Simulation summary

When LiCa2NS (P4/mmm) is calculated with r2SCAN+D3(BJ) (remark: doubtful), the harmonic average of the effective mass of holes over crystal directions is 0.506 m_e.
We ran PBEsol on hafnon (hafnium orthosilicate) (-1% (110) biaxial strain) and found that its energy relative to the unstrained structure is 2.301 meV atom⁻¹ and its direction-averaged in-plane stress σ_ip (positive for tension) is -3.444 GPa.
We ran TASK on PdSiS3 (C2/m) and found that its calculated energy gap is 1.55 eV.
When KBaHgBi (F-43m) is calculated with MN15-L, the average electron effective mass is 0.19 m_e.